InTe (C2/m) by r²SCAN+D3(BJ) (remark: doubtful: it includes the strain energy of another functional's geometry) → energy of formation -0.4 eV per atom [measured: InTe (I4/mcm): formation enthalpy -17.2 kcal/mol (298 K)]
In1 S1, 2D slab, in-plane strain: -0.5%, biaxial by DFT-r2SCAN → hole mass (harmonic mean over directions) 0.558 m_e
SnSiGe2O8 (C2/c) by MACE-MPA-0 (machine-learned potential) → energy of formation -2.0 eV per atom
Hf1 Pt1 Se4 (C2/m, no. 12), -0.8% (100) biaxial strain by r²SCAN+D3(BJ) → energy relative to the unstrained cell 1.293 meV/atom, mean in-plane stress, positive in tension -1.030 GPa